First-principles data

| Compound | Space group | System | Method | Largest shift of a host atom [Å] |
|---|---|---|---|---|
| tetragonal Ba4Ga | I4/m | H_i[0] defect, calculated in a cell of 25 atoms | DFT-r2SCAN | 0.207 |